{"compound": "Ir migration along the hcp Ru (112̄1)[11̄00] symmetric tilt GB", "method": "r²SCAN", "remark": "this method missed its lab check", "migration barrier of the pair of substitutional Ir and a vacancy on Ru sites (along [1-100]) [eV]": 1.46, "migration barrier of the pair of substitutional Ir and a vacancy on Ru sites (along [11-2-6]) [eV]": 1.49}